Calculated properties

With MACE-MPA-0+D3(BJ) (machine-learned potential), we obtain for a neutral Cu interstitial in monoclinic ordered Mg₀.₁₂₅Zn₀.₈₇₅S₀.₁₂₅Se₀.₈₇₅ [Cm, #8] (relative to the pure elements, supercell of 32 atoms) a formation energy of 1.53 eV.
Calculations on Sn7Ge4Si3 [Cm] with r2SCAN+D3(BJ)-ATM yield an average DOS within approximately ±0.4 eV of the Fermi level of 0.089 states/eV per atom.